Simulation summary

## reaction Ni(Me-amd)2(g) + 5 AlH3(N(CH3)3)(g) → NiAl3(s) + 2 AlH2(Me-amd)(g) + 5 N(CH3)3(g) + 11/2 H2(g), Me-amd: N,N'-dimethylacetamidinate
rev-vdW-DF2 results
remark: this method missed its lab check, putting depositions too far uphill
reaction free energy ΔG(T = 200 °C, pi = 1 bar for each gas): -7.96 eV
reaction free energy ΔG(T = 300 °C, pi = 1 bar for each gas): -8.76 eV
reaction free energy ΔG(T = 400 °C, pi = 1 bar for each gas): -9.57 eV

## MoSi2(s) growth from the gas-phase reactants Mo(PF3)6 + 2 SiCl4 + 4 H2 with 6 PF3 and 8 HCl as gaseous by-products
RPBE//rev-vdW-DF2 results
remark: this method missed its lab check, putting depositions too far uphill
reaction free energy ΔG(T = 200 °C, pi = 1 bar for each gas): -0.04 eV
reaction free energy ΔG(T = 300 °C, pi = 1 bar for each gas): -1.20 eV
reaction free energy ΔG(T = 400 °C, pi = 1 bar for each gas): -2.35 eV

## gas-to-solid reaction forming one NiSi2(s) from Ni(PF3)4(g) and 2 SiH2Cl2(g), with 4 PF3(g) and 4 HCl(g) as by-products
rev-vdW-DF2 results
remark: this method missed its lab check, putting depositions too far uphill
reaction free energy ΔG(T = 200 °C, pi = 1 bar for each gas): -0.07 eV